Computed values

Compound & Symmetry & Theory & Result \\
\hline
Ta5VSb2 & P-4m2, tetragonal & DFT (r2SCAN) & interband part of Im ε(ω) at a photon energy of 0.5 eV 80; interband part of Im ε(ω) at a photon energy of 0.75 eV 52; interband part of Im ε(ω) at a photon energy of 1 eV 36; interband part of Im ε(ω) at a photon energy of 1.25 eV 30; interband part of Im ε(ω) at a photon energy of 1.5 eV 34; interband part of Im ε(ω) at a photon energy of 2 eV 28 \\
AgAuCd2 & Fm-3m & DFT (r2SCAN) & density of states at the Fermi level 0.24 per eV per atom \\
La2AuIn8 & P4/mmm, tetragonal & DFT (r2SCAN) & unscreened Drude plasma energy 4.56 eV; minimum unscreened plasma energy over polarizations 3.55 eV; energy of the lowest-lying plasmon 11.77 eV; plasmonic FOM (−Re ε/Im ε) at 633 nm 0.66; solar energy absorption of an opaque layer 29 %; luminous transmittance of a 10 nm thick film 20 % \\
ErCo2Si2 & I4/mmm, tetragonal & DFT (r2SCAN) & orbital-resolved DOS at E_F for Er 5d (eV⁻¹ per Er atom) 0.43; orbital-resolved DOS at E_F for Co 3d (eV⁻¹ per Co atom) 0.54; orbital-resolved DOS at E_F for Si 3p (eV⁻¹ per Si atom) 0.17 \\